Computed values

LuCoH3 [Cmcm] / PBEsol (remark: without LO-TO splitting) / highest zone-center phonon frequency: 1687 cm⁻¹
BiIrTh [F$\bar{4}$3m] / PBEsol (remark: without LO-TO splitting) / highest zone-center phonon frequency: 130 cm⁻¹
La$_3$NiPt$_2$Sn$_3$ [P$\bar{6}$2m] / PBEsol (remark: without LO-TO splitting) / highest zone-center phonon frequency: 187 cm⁻¹
Al$_4$CuIr$_2$ [R$\bar{3}$m] / PBEsol (remark: without LO-TO splitting) / highest zone-center phonon frequency: 365 cm⁻¹
Ni$_4$Sc$_5$Zn [P4/mmm] / PBEsol (remark: without LO-TO splitting) / highest zone-center phonon frequency: 295 cm⁻¹
La$_2$Sr [P$\bar{3}$m1] / vdW-DF-C09 (remark: without LO-TO splitting) / highest zone-center phonon frequency: 103 cm⁻¹
Cu$_2$GeS$_2$Se [Imm2] / SevenNet-0 (machine-learned potential) (remark: without LO-TO splitting) / highest zone-center phonon frequency: 337 cm⁻¹
ordered Zr$_{0.4}$Ti$_{0.6}$N [Immm] / PET-OMat-S (machine-learned potential) (remark: without LO-TO splitting) / highest zone-center phonon frequency: 559 cm⁻¹
Cd$_5$S$_2$SeTe$_2$ [Cm] / Stillinger-Weber (force field) (remark: without LO-TO splitting) / highest zone-center phonon frequency: 356 cm⁻¹
AlInS$_3$ [C2/m] / rVV10 (remark: without LO-TO splitting) / highest zone-center phonon frequency: 463 cm⁻¹
MnNb$_4$Ta$_3$ [P4/mmm] / SevenNet-0 (machine-learned potential) (remark: without LO-TO splitting) / highest zone-center phonon frequency: 218 cm⁻¹
HgSe$_2$TeZn$_2$ [P3m1] / MACE-MPA-0 (machine-learned potential) (remark: without LO-TO splitting) / highest zone-center phonon frequency: 206 cm⁻¹
Ta2Rh3 [Fdd2] / PBEsol (remark: without LO-TO splitting) / highest zone-center phonon frequency: 252 cm⁻¹
Cu$_{13}$Pt$_2$ [P$\bar{1}$] / PBEsol (remark: without LO-TO splitting) / highest zone-center phonon frequency: 247 cm⁻¹
CuNb$_2$Si$_2$ [Immm] / PBEsol (remark: without LO-TO splitting) / highest zone-center phonon frequency: 463 cm⁻¹
C$_2$Hf$_3$N$_3$Ti$_2$ [Imm2] / PET-OMat-S (machine-learned potential) (remark: without LO-TO splitting) / highest zone-center phonon frequency: 635 cm⁻¹
ClF$_3$PdRb$_2$ [Amm2] / PBEsol (remark: without LO-TO splitting) / highest zone-center phonon frequency: 511 cm⁻¹
MoCoGe4 [Pmc21] / PET-OMat-S (machine-learned potential) (remark: without LO-TO splitting) / highest zone-center phonon frequency: 262 cm⁻¹
C$_4$MoTi$_3$ [R$\bar{3}$m] / MACE-MPA-0 (machine-learned potential) (remark: without LO-TO splitting) / highest zone-center phonon frequency: 702 cm⁻¹
Ti2RuSi2 [P4/mbm] / PBEsol (remark: without LO-TO splitting) / highest zone-center phonon frequency: 475 cm⁻¹
Cd$_2$HgSe$_2$Te [P3m1] / Stillinger-Weber (force field) (remark: without LO-TO splitting) / highest zone-center phonon frequency: 249 cm⁻¹
AgAuSn [F$\bar{4}$3m] / SevenNet-l3i5 (machine-learned potential) (remark: without LO-TO splitting) / highest zone-center phonon frequency: 105 cm⁻¹
Cu$_2$La$_3$Sn$_2$ [Immm] / PBEsol (remark: without LO-TO splitting) / highest zone-center phonon frequency: 208 cm⁻¹
AuInTe2 [Pccm] / PET-OMat-S+D3(BJ) (machine-learned potential) (remark: doubtful: it relaxed to a cell whose proportions differ from the given one's by over 8%; without LO-TO splitting) / highest zone-center phonon frequency: 190 cm⁻¹
CoCuPt [I4mm] / PBEsol (remark: without LO-TO splitting) / highest zone-center phonon frequency: 262 cm⁻¹
Ge$_4$Ti$_6$Zr [R$\bar{3}$m] / PET-OMat-S (machine-learned potential) (remark: without LO-TO splitting) / highest zone-center phonon frequency: 318 cm⁻¹
CaIrLa$_2$ [R$\bar{3}$m] / r²SCAN (remark: without LO-TO splitting) / highest zone-center phonon frequency: 134 cm⁻¹
I$_4$LiSc [C2/m] / LDA (remark: without LO-TO splitting) / highest zone-center phonon frequency: 300 cm⁻¹
BaCsH$_6$Ir [F$\bar{4}$3m] / PBEsol (remark: without LO-TO splitting) / highest zone-center phonon frequency: 1990 cm⁻¹
GePt$_5$ [C2/m] / PBEsol (remark: without LO-TO splitting) / highest zone-center phonon frequency: 237 cm⁻¹
BaCa$_4$Sr$_8$ [I4/m] / SevenNet-l3i5 (machine-learned potential) (remark: without LO-TO splitting) / highest zone-center phonon frequency: 118 cm⁻¹
Ru$_2$Ta$_3$W [Imma] / PET-OMAD-S (machine-learned potential) (remark: without LO-TO splitting) / highest zone-center phonon frequency: 213 cm⁻¹